Simulation summary

Q: What does HSE06 on r²SCAN geometries give for an In atom (bonded to 5 O at 2.07 to 2.20 Å) in non-crystalline In–Ga–Zn oxide with [In]:[Ga]:[Zn] = 2:1:1 (defect-free, quenched sample 5) (remark: such values missed their lab check, which had only other elements; a learned potential made the glass)?
A: The QCC C_Q for In-115 is 179 MHz.

Q: What does HSE06 on r²SCAN geometries give for an In atom (bonded to 5 O; 3.08 Å from the defect) at interstitial H (charge +1; as a hydroxyl; nearest metals In at 2.5 Å, Zn at 2.7 Å, In at 2.8 Å, Ga at 2.9 Å and In at 3.1 Å) in non-crystalline In–Ga–Zn oxide with [In]:[Ga]:[Zn] = 2:1:2 (remark: such values missed their lab check, which had only other elements; a learned potential made the glass)?
A: The QCC C_Q for In-115 is 182 MHz.

Task: estimate the HSE06 on r²SCAN geometries result for an In atom (bonded to 5 O at 2.05 to 2.20 Å) in amorphous InGaZnO4 (cooled at 270 K/ps) (defect-free, quenched sample 7) (remark: such values missed their lab check, which had only other elements; a learned potential made the glass; the sign means little, as η is near 1).
Answer: QCC C_Q for In-115 197 MHz

Task: estimate the LAK on r²SCAN geometries result for an In atom (bonded to 6 O; 3.99 Å from the defect) at an O vacancy holding one H (charge +1; as H on metal; the missing O was bonded to 4 In; nearest metals In at 2.0 Å, In at 2.5 Å, In at 2.6 Å, In at 3.0 Å and In at 3.7 Å) in amorphous In2O3 (a-In2O3) (remark: such values missed their lab check, which had only other elements; a learned potential made the glass).
Answer: QCC C_Q for In-115 -212 MHz

Q: What does r2SCAN give for an In atom (bonded to 5 O; 2.76 Å from the defect) at interstitial H (charge +1; as a hydroxyl; nearest metals In at 2.5 Å, Zn at 2.6 Å, In at 2.8 Å, In at 2.8 Å and Zn at 2.8 Å) in amorphous In-Ga-Zn oxide (In:Ga:Zn = 3:1:1) (remark: such values missed their lab check, which had only other elements; a learned potential made the glass; includes a lasting rearrangement of the glass; the sign means little, as η is near 1)?
A: The QCC C_Q for In-115 is -191 MHz and the η (EFG) is 0.99.